Simulation summary

Formula	Space group	Functional	Result
Ta₂AsTe₂	R3̄m	PBEsol	bulk modulus 38 GPa
NaLi₂Cu₃Ir₂O₁₂	Pn3̄	r2SCAN+U	net moment 0.00 μB/atom
MnFe₂Co₂	R3̄m	r²SCAN	volume 11.8 Å³/atom
RbNbO₃	R3̄	r²SCAN	bulk modulus 74 GPa
Al2WN4	Pc	r²SCAN	computed least direct gap 2.90 eV
In13P11S3	P3	the study of doping limits (r2SCAN+rVV10, against HSE06's band edges)	p-type doping limit above the valence-band top 1.37 eV; n-type doping limit below the conduction-band bottom -0.19 eV
Au₄Bi₂S	P2₁/m	r2SCAN+rVV10	energy of formation 0.01 eV/atom
TiAgAu₂P₅	Pm	r2SCAN+rVV10	energy of formation -0.29 eV/atom